Calculations on LiZrRhSn intermetallic in F-43m, No. 216 with PBEsol yield a bulk modulus of 138 GPa.